1. Li1 Na1 O4 S1 (space group I-4): PBEsol+D3 elastic constant C33 43.28 GPa, elastic constant C44 8.39 GPa, Poisson's ratio (Hill average) 0.389, longitudinal speed of sound in a polycrystal 4.823 km/s, transverse speed of sound in a polycrystal 2.059 km/s, elastic Debye temperature 291.9 K
2. Cu1 F1 Mg1 Te1 (space group P4/nmm): HSE elastic constant C33 116.5 GPa, elastic constant C44 1.64 GPa, Poisson's ratio (Hill average) 0.439, longitudinal speed of sound in a polycrystal 3.760 km/s, transverse speed of sound in a polycrystal 1.239 km/s, elastic Debye temperature 163.8 K
3. Al1 N3 Sc2 (space group P-3m1): GGA-PBEsol elastic constant C33 482.8 GPa, elastic constant C44 146.5 GPa, Poisson's ratio (Hill average) 0.217, longitudinal speed of sound in a polycrystal 10.05 km/s, transverse speed of sound in a polycrystal 6.042 km/s, elastic Debye temperature 916.4 K
4. C1 Se2 Ta1 W1 (space group P3m1): HSE06+D3(BJ) elastic constant C33 123.5 GPa, elastic constant C44 50.00 GPa, Poisson's ratio (Hill average) 0.217
5. K1 Li1 Te2 Zn1 (space group I-4m2): GGA-PBEsol elastic constant C33 40.75 GPa, elastic constant C44 7.01 GPa, Poisson's ratio (Hill average) 0.296, longitudinal speed of sound in a polycrystal 2.998 km/s, transverse speed of sound in a polycrystal 1.613 km/s, elastic Debye temperature 177.8 K
6. Mo3Rh2Pt (space group P-6m2): GGA-PBEsol elastic constant C33 547.6 GPa, elastic constant C44 143.8 GPa, Poisson's ratio (Hill average) 0.326, longitudinal speed of sound in a polycrystal 5.833 km/s, transverse speed of sound in a polycrystal 2.962 km/s, elastic Debye temperature 405.0 K
7. Al2 La2 Se1 (space group R-3m): HSE elastic constant C33 85.01 GPa, elastic constant C44 52.63 GPa, Poisson's ratio (Hill average) 0.215, longitudinal speed of sound in a polycrystal 4.984 km/s, transverse speed of sound in a polycrystal 3.002 km/s, elastic Debye temperature 330.9 K
8. Rh1 Ta2 Zr2 (space group I4/mmm): GGA-PBEsol elastic constant C33 238.0 GPa, elastic constant C44 62.75 GPa, Drude plasma energy (mean over directions) 4.676 eV, Drude plasma energy (in the basal plane) 5.274 eV, Drude plasma energy (along c) 3.160 eV, resistivity times mean free path, ρλ (mean over directions) 9.175 10⁻¹⁶ Ω m²
9. Al4 Ir5 Mo1 (space group P4/mmm): GGA-PBEsol elastic constant C33 322.4 GPa, elastic constant C44 167.1 GPa, Poisson's ratio (Hill average) 0.281, longitudinal speed of sound in a polycrystal 5.577 km/s, transverse speed of sound in a polycrystal 3.079 km/s, elastic Debye temperature 428.1 K
10. V5 W2 Zr1 (space group I4/mmm): GGA-PBEsol elastic constant C33 301.8 GPa, elastic constant C44 25.40 GPa, Poisson's ratio (Hill average) 0.404, longitudinal speed of sound in a polycrystal 5.045 km/s, transverse speed of sound in a polycrystal 2.029 km/s, elastic Debye temperature 280.3 K
11. Al1 F6 Ir1 (space group R-3): GGA-PBEsol elastic constant C33 109.1 GPa, elastic constant C44 73.41 GPa, Poisson's ratio (Hill average) 0.167, longitudinal speed of sound in a polycrystal 4.090 km/s, transverse speed of sound in a polycrystal 2.587 km/s, elastic Debye temperature 376.1 K
12. Ca1 Cu4 Pt1 (space group P-6m2): GGA-PBEsol elastic constant C33 246.2 GPa, elastic constant C44 52.01 GPa, Drude plasma energy (mean over directions) 4.846 eV, Drude plasma energy (in the basal plane) 4.716 eV, Drude plasma energy (along c) 5.095 eV, resistivity times mean free path, ρλ (mean over directions) 14.74 10⁻¹⁶ Ω m²